V3Os (Pm-3n): calculated and measured properties

### Band gap
| source | value | notes |
|---|---|---|
| PBE | 0.00 eV | calculated |
| expt. | 0 eV | Cr3Si type, a metal, no gap |